First-principles data

Within DFT-PBEsol, the band of the O-H stretch of hydrogen-bonded OH bonded to Si (one mode per cell) at the reacting site after the step O-H* + MoOCl4 → O-MoOCl3* + HCl on OH-terminated α-cristobalite SiO2(101) with 4.9 single Si-OH groups per nm² (simulation cell of 1.6 nm²) (remark: such values missed their lab check in r2SCAN+rVV10; the product may have lower forms) is found to have a harm. freq. of 3431 cm-1.